Simulation summary

Al2Hg5Te8 (No. 119) | HSE06 with spin-orbit coupling where it matters, at 300 K | electron density-of-states effective mass (HSE06) 0.09 m_e
GaIn3N4 (No. 31), carriers: electrons | HSE06 with spin-orbit coupling where it matters, at 300 K | electron density-of-states effective mass (HSE06) 0.10 m_e
wurtzite CdS (P63mc) | HSE06 with spin-orbit coupling where it matters, at 300 K | electron density-of-states effective mass (HSE06) 0.18 m_e
Bi2GeO5 (No. 36) | HSE06 | electron density-of-states effective mass (HSE06) 0.68 m_e | electron complexity factor (HSE06) 1.2 | effective mass m* of electrons along the axis of smallest mass from the HSE06 hybrid functional 0.45 m_e | effective mass m* of electrons along the axis of largest mass from the HSE06 hybrid functional 1.63 m_e | smallest HSE06 direct gap between the first and second conduction bands near the band edge 0.59 eV | assured electron complexity factor (HSE06) 1.2
Al2HgMg4Te8 (No. 119), carriers: electrons | HSE06 with spin-orbit coupling where it matters, at 300 K | electron density-of-states effective mass (HSE06) 0.16 m_e
Ga3InO6 (No. 2) | HSE06 with spin-orbit coupling where it matters, at 300 K | electron density-of-states effective mass (HSE06) 0.26 m_e
InGaN2 (Pna21), carriers: electrons | HSE06 with spin-orbit coupling where it matters, at 300 K | electron density-of-states effective mass (HSE06) 0.14 m_e
TeO3 (No. 155), carriers: electrons | HSE06 with spin-orbit coupling where it matters, at 300 K | electron density-of-states effective mass (HSE06) 0.37 m_e
InSbO4 (No. 109) | HSE06 with spin-orbit coupling where it matters, at 300 K | electron density-of-states effective mass (HSE06) 0.25 m_e